DFT results

| Crystal | Space group | Functional | Remark | Formation enthalpy [eV atom⁻¹] | measured |
|---|---|---|---|---|---|
| ordered Hf0.5Ti0.5TaSi2 | No. 47 | MACE-MPA-0 (machine-learned potential) | - | -0.34 | - |
| Co3AgNb2 | No. 166 | r²SCAN | - | 0.33 | - |
| Ni3Te4 | R-3m | r2SCAN+rVV10 | - | -0.19 | - |
| RuPd2NiSi4 | Pm | HSE06 | doubtful: it includes the strain energy of another functional's geometry | -0.65 | - |
| RuVCoGa | F-43m | LDA | - | -0.35 | - |
| Ga3PtCo2 | No. 123 | r²SCAN | - | -0.30 | - |
| AgRbCsSb | No. 11 | r²SCAN | - | -0.50 | - |
| ordered Mg1.5Zn0.5Hf2Co3 | No. 6 | HSE06 | - | 0.16 | - |
| Cu6PtGe | No. 187 | SCAN | doubtful: it includes the strain energy of another functional's geometry | -0.11 | - |
| Ni7Co5 | No. 12 | TM | doubtful: it includes the strain energy of another functional's geometry | -0.01 | - |
| CuCsBr2I | No. 139 | PET-OMAD-S (machine-learned potential) | - | -0.96 | - |
| Ti5Mg3 | Cmmm | LDA | - | 0.19 | - |
| RbIBr2 (rubidium dibromoiodide) | No. 166 | PBEsol+D3 | - | -1.41 | - |
| Ti2Si2MoC5 | No. 156 | vdW-DF3-opt1 | - | 0.02 | - |
| SnZr3HfO10 | No. 160 | LDA | doubtful: it includes the strain energy of another functional's geometry | -3.50 | - |
| FeOsSrS6 | No. 162 | r²SCAN | doubtful: it includes the strain energy of another functional's geometry | -0.52 | - |
| RuTi3 | No. 71 | LDA | - | -0.41 | - |
| NiPd2IrSi4 | No. 6 | HSE06 | doubtful: it includes the strain energy of another functional's geometry | -0.66 | - |
| PdTa2 | No. 140 | HSE06 | doubtful: it includes the strain energy of another functional's geometry | -0.15 | - |
| Zn4Au5Si | No. 123 | GGA-PBEsol | - | -0.13 | - |
| SiSSe | Pmm2 | SOGGA | doubtful: it includes the strain energy of another functional's geometry | -0.46 | - |
| CuLuTe2 | R-3m | PET-OMAD-S+D3(BJ) (machine-learned potential) | doubtful: it relaxed to a cell whose proportions differ from the given one's by over 8% | -0.55 | - |
| Ga5Te6 | C2/m | optB88-vdW | doubtful: it includes the strain energy of another functional's geometry | -0.19 | - |
| ferroelectric orthorhombic hafnium oxide | - | r²SCAN | - | -3.91 | HfO2 (phase not stated): formation enthalpy -273.6 kcal/mol (298.15 K, combustion calorimetry) |